Simulation summary

| crystal | symmetry | case | method | remark | result |
|---|---|---|---|---|---|
| WMo2VTe8 | Pmm2 | neutral Vac_Te (site 3 of 4), 24-atom supercell | PBEsol+DMFT | - | largest instantaneous moment of a d shell 2.243 μB |
| NbSn3S8 | P3m1 | I substituting for S (site 3 of 8), 1 in 24 | PBEsol+DMFT | - | largest instantaneous moment of a d shell 1.687 μB |
| (1 0 0)-oriented CaFeSn3 surface | I4mm | 9.4 Å thick film | PBEsol+DMFT | - | largest instantaneous moment of a d shell 2.084 μB; mass enhancement of the quasiparticles 2.134 |
| Y2Pd5Cu5 | Pmmm | Zr_Y (18-fold site), sublattice concentration 1/4 | PBEsol+DMFT | doubtful: differences from other cells or methods may come from unequal k-meshes, smearings or other settings | largest instantaneous moment of a d shell 0.666 μB |
| L12 TiCo3 | Pm-3m | - | PBEsol+DMFT | doubtful: differences from other cells or methods may come from unequal k-meshes, smearings or other settings | largest instantaneous moment of a d shell 1.458 μB |
| Y2RuCo | P4/mmm | Ni substituting for Co, 1 in 8 | PBEsol+DMFT | - | largest instantaneous moment of a d shell 1.534 μB |